Formula  Symmetry  Functional  Average volume per atom [Å3/atom]
RuMo2Si2  C2/m  PBEsol  14.0